Calculated properties

Ba2In2O5 [P4/mmm], n-type conduction | r²SCAN + spin-orbit coupling (remark: The undoped crystal's own electrons and holes change the coefficient by 10 μV/K or more up to 10¹⁸ per cm³ at 900 K, and the second set's often at heavier doping and lower temperature too. Those values hang on the gap, and on giving electrons and holes the same relaxation time. r2SCAN usually makes a gap too narrow. HSE06 gives these bands a gap of 1.45 eV) | Seebeck coefficient at room temperature and a carrier concentration of 1e+18 cm⁻³: -305 μV K⁻¹ | Seebeck coefficient at room temperature and a carrier concentration of 1e+19 cm⁻³: -129 μV K⁻¹ | Seebeck coefficient at room temperature and a carrier concentration of 1e+20 cm⁻³: -35 μV K⁻¹
AgPt2Se3 [P-3m1], holes | r²SCAN + spin-orbit coupling (remark: The undoped crystal's own electrons and holes change the coefficient by 10 μV/K or more up to 10¹⁹ per cm³ at 300 K, up to 10²⁰ at 600 K and up to 10²¹ at 900 K, and the second set's often at heavier doping and lower temperature too. Those values, of which some even have their sign reversed, hang on the gap, and on giving electrons and holes the same relaxation time. r2SCAN usually makes a gap too narrow. HSE06 gives these bands a gap of 0.55 eV) | Seebeck coefficient at room temperature and a carrier concentration of 1e+18 cm⁻³: -36 μV K⁻¹ | Seebeck coefficient at room temperature and a carrier concentration of 1e+19 cm⁻³: 468 μV K⁻¹ | Seebeck coefficient at room temperature and a carrier concentration of 1e+20 cm⁻³: 299 μV K⁻¹ | Seebeck coefficient at room temperature and a carrier concentration of 1e+21 cm⁻³: 118 μV K⁻¹
Cs2F6Tc [P-3m1] | r2SCAN | specific heat at constant volume at 298 K: 0.409 J/g·K
Ce2MnN3 [Immm] | r2SCAN | highest phonon frequency ω_max: 793 cm⁻¹ | DOS-weighted average phonon frequency ω_av: 296 cm⁻¹ | Debye temperature from the mean phonon frequency: 568 K | maximum phonon gap: 155 cm⁻¹ | energy of zero-point lattice vibrations: 55.1 meV atom⁻¹ | specific heat at constant volume at 298 K: 0.328 J/g·K